Simulation summary

| formula | space group | case | functional | site-averaged oxygen 1s XPS binding energy calculated with a core hole [eV] | range of O 1s core-level binding energies across sites [eV] |
|---|---|---|---|---|---|
| TbTaO4 | P2/c | - | r²SCAN, with a core hole | 527.92 | 0.33 |
| AgReO$_4$ | Cmcm | element: O | r²SCAN, with a core hole | 529.90 | 0.11 |
| RbNb4O6 | P4/mmm | - | r²SCAN, with a core hole | 530.31 | 1.97 |
| GeO(SO$_4$) | C2/c | element: O | r²SCAN, with a core hole | 529.73 | 1.81 |
| Sr19V12O49 | P3 | element: O | r²SCAN, with a core hole | 529.69 | 3.72 |
| SmTaO$_4$ | P2/c | - | r²SCAN, with a core hole | 527.87 | 0.36 |
| CH3O2N | P-1 | element: O | r²SCAN, with a core hole | 530.41 | 1.32 |